A bromine substitutional on fluorine in cubic calcium difluoride was studied in r²SCAN (remark: this charge state isn't settled), where its distance from the Br atom to its nearest neighbour, F (charge +4) equals 1.92 Å and its displacement of the Br atom from the lattice site (charge +4) equals 0.01 Å.